hydroxylated monoclinic HfO2(-111), with 2.3 terminal OH, 2.3 bridging OH and 2.3 H2O per nm², reaction O-H* + SiH3(NiPr2) → O-SiH3* + HNiPr2 (first ligand exchange), 1.31 nm² cell by r2SCAN+rVV10 → Bader atomic charge Q(O) of the reacting atom in the transition-state structure -1.33 e, Bader atomic charge Q(H) of the reacting atom in the transition-state structure 0.57 e, Bader atomic charge Q(Si) of the reacting atom in the transition-state structure 3.01 e, Bader atomic charge Q(N) of the reacting atom in the transition-state structure -1.38 e
amorphous SiO2 with 4.1 F per nm², etch step (*O)3SiF + HF(g) + HF(g) → (*O)2SiF2 + *OH + HF(g) (HF breaking the Si-O back bond, with a second HF as the proton's relay), at the Si that starts bonded to F at 1.56, O at 1.61, O at 1.62 and O at 1.64 Å, whose 1.64 Å bond breaks, 1.45 nm² cell by r2SCAN+rVV10 (remark: one patch of a glass that a learned potential made; one site of one small amorphous model; the surface is metastable, as it has a lower form; charges from the smooth valence density) → atoms-in-molecules charge on the reacting oxygen atom in the transition structure -1.56 e, atoms-in-molecules charge on the reacting silicon atom in the transition structure 3.27 e